Crystal	System	Functional	Remark	Stable charge across the gap of Si [e]
V_O near the SiO2/Si(001) interface, model 3	2.7 Å deep in the a-SiO2 layer measured from interface 1, bonded to 2 Si	HISS	one site in one model; shallow levels aren't counted	0.00
near-interface O vacancy in Si4O5N2/Si(001)	2.8 Å deep in the a-Si4O5N2 layer measured from interface 1, bonded to 2 Si	HSE06	one site in one model; shallow levels aren't counted; includes a wider rearrangement of the stack	0.00